When the LiScS₂(101̄1) surface (R3̄m) (outermost layer half a layer of Li, subsurface S) is calculated with r2SCAN, the direction-averaged surface stress (tensile positive) is 0.2 N/m.
We ran r2SCAN on the CaCu5-type YFe₅(101̄1) surface (P6/mmm) (outermost layer half a layer of Fe, subsurface Fe and YFe₂) and found that its direction-averaged surface stress (tensile positive) is 1.1 N/m.